{"compound": "oxygen interstitial in an platinum(111)/amorphous Al2O3/platinum(111) stack", "system": "electrode side of interface 1, 3.9 Å from the interface, 9.9×10¹³ /cm²", "method": "r2SCAN meta-GGA", "remark": "one site in one model", "length of the O atom's shortest bond, to Pt [Å]": 1.98, "Bader charge of the O atom [e]": -0.81}
{"compound": "oxygen interstitial in an platinum(111)/amorphous HfO2/platinum(111) stack", "system": "electrode side of interface 1, 2.9 Å from the interface, 9.9×10¹³ /cm²", "method": "r2SCAN meta-GGA", "remark": "one site in one model", "length of the O atom's shortest bond, to Pt [Å]": 2, "Bader charge of the O atom [e]": -0.81}